With r²SCAN with HSE06 band edges, we obtain for Al at the Si position in δ′-strontium metasilicate [#14] (site 4e at 0.16 0.09 0.41) a zero phonon line (electron capture at charge 0) of 5.25 eV, a relaxation energy (electron capture at charge 0) of 1.05 eV, a mean phonon energy (electron capture at charge 0) of 57 meV, a lower bound on the Huang Rhys factor (electron capture at charge 0) of 18.4, a classical barrier to nonradiative capture (electron capture at charge 0) of 4.19 eV and an emission peak if radiative (electron capture at charge 0) of 4.20 eV.

With r²SCAN+rVV10, we obtain for the (001) Zn2Sn2Sb3As surface [#5] (a half-occupied layer of Sb termination above Zn, from the bulk band edges) an ionization potential of 4.53 eV.